Calculated properties

Formula, Symmetry, System, Functional, Result
L12 TiIr3, Pm-3m, "Ta substituting for Ti, 1 in 8", DFT-r2SCAN, lattice constant a 3.857 angstrom; ⟨d⟩ from the doped site to its 12 NNs 2.737 angstrom; relative change in volume per atom 0.491 %
PtPd₅GeSi₂, Amm2, -, DFT-r2SCAN, lattice constant a 3.608 angstrom; unit-cell edge length b 11.04 angstrom; unit cell dimension c 6.619 angstrom